SrZn2O3 (Immm) by DFT-r2SCAN -> quadrupole coupling size (Zn) 8.17 MHz, highest NQR line (Zn) 2.29 MHz
Ca2 Ga4 Ge1 Pd3 (P-4m2) by DFT-r2SCAN -> nearest neighbours (Pd–Ga) 2.48 Å, nearest neighbours (Ga–Ge) 2.58 Å, nearest neighbours (Ca–Ga) 3.19 Å
Au2 O4 Zn1 (I41/amd) by DFT-r2SCAN -> elastic constant (C11) 246 GPa, elastic constant (C12) 112 GPa, elastic constant (C13) 60.4 GPa, elastic constant (C33) 59.2 GPa, elastic constant (C44) 16.2 GPa, elastic constant (C66) 33.5 GPa
As2 K2 O1 Sc2 (I4/mmm) by DFT-r2SCAN -> gap slope with pressure -15.1 meV/GPa, calculated gap slope with log volume 0.55 eV, calculated least direct gap slope with log volume 1.03 eV, hydrostatic bulk modulus 36.7 GPa
CrNbO4 (chromium orthoniobate) (I-4m2) by r2SCAN+U -> formation energy -2.69 eV/atom
Bi1 Mn1 O6 Te1 (P21/c) by r2SCAN+U -> bulk modulus 113 GPa
Al3 Hf2 Ni1 Rh2 Ti1 (Amm2) by DFT-r2SCAN -> elastic constant (C11) 190 GPa, elastic constant (C12) 141 GPa, elastic constant (C13) 135 GPa, elastic constant (C22) 253 GPa, elastic constant (C23) 110 GPa, elastic constant (C33) 270 GPa
Br1 Fr6 H5 (C2/m) by r2SCAN+rVV10 -> calculated band gap 2.82 eV
F4 In1 Zn1 (P1) by r2SCAN shifted to the HSE06 gap -> onset of direct absorption at 1 per μm 4.00 eV, calculated onset above band gap 0.29 eV, onset of direct absorption at 10 per μm 4.04 eV, direct absorption at 589 nm 0.00 per μm, efficiency of an ideal solar cell 0.5 μm thick by direct absorption 0.0 %
Ca1 Ga1 Pd2 (P63/mmc) by DFT-r2SCAN -> permittivity at 633 nm (ε1) -4.4, permittivity at 633 nm (ε2) 4.7
Ba2 Cu1 N1 Ru1 (P4/mmm) by r2SCAN+rVV10 -> states at the Fermi level 0.40 per eV per atom
Li2Ca3Br8 (Cmce) by r2SCAN+rVV10 -> hole mass (along b) 0.86 m_e, hole mass (along c) 4.0 m_e, hole mass (along a) 30 m_e
C10H10Cl6CoN2 (P-1) by r2SCAN+rVV10 shifted to the HSE06 gap -> refractive index at 589 nm (at 40° from c) 1.68, refractive index at 589 nm (at 53° from c) 1.72, refractive index at 589 nm (at 26° from a) 1.85
Cs2 F8 Np1 Rb1 (I-4m2) by DFT-r2SCAN -> electron density of states mass 20 m_e, effective density of conduction states at 300 K 2.3e+21 per cm³, distance to the next conduction band of its spin 0.34 eV, distance to the conduction bottom of the other spin 1.32 eV, hole density of states mass 24 m_e, effective density of valence states at 300 K 3e+21 per cm³
Sb1 Ti1 Y1 (P4/nmm) by DFT-r2SCAN -> electrons per atom (filled shells, Y 4d) 2.3, band centre from the Fermi level (filled shells, Y 4d) -1.90 eV, electrons per atom (filled shells, Ti 3d) 2.9, band centre from the Fermi level (filled shells, Ti 3d) -1.50 eV, electrons per atom (filled shells, Sb 5s) 1.5, band centre from the Fermi level (filled shells, Sb 5s) -10.17 eV
La2ScInO6 (P21/c) by DFT-r2SCAN -> r2SCAN gap without the coupling 4.81 eV